- the reaction Si2H6* → SiH3SiH2* + H* on Si-terminated NiSi2(111) precovered with 1.7 PF3 per nm², 1.15 nm² cell: r2SCAN+rVV10//rev-vdW-DF2 (remark: the same calculation in rev-vdW-DF2 missed its lab check on clean surfaces' barriers; an adsorbed state may be short-lived) reverse Ea relative to isolated adsorbed products 1.61 eV
- fivefold site of ScF₃(100), reaction Sc(OiPr)* + 2 F* → Sc vacancy + ScF2(OiPr)(g) at a top Sc atom (originally bonded to 5 F), 1.62 nm² cell: r2SCAN+rVV10 (remark: not checked against measurements; includes a rearrangement of the surface; the vacancy's form may be peculiar to r2SCAN+rVV10) energy required for desorption of the etch product 5.67 eV